Computed values

With r2SCAN+rVV10, we obtain for an isolated slab of 6 cation layers cleaved from bulk rutile TiO₂ (P42/mnm) along the (110) plane (2×1 cell, bare, doped with 1 Sr for Ti and 1 O vacancy per 38 Å² cell, dopants in the middle layers) (remark: not checked against measurements) a solution energy (taking up rock-salt SrO and giving off rutile TiO2) of 1.161 eV per Sr and a magnitude of the change on doping in the vacuum-level step of 0.53 eV.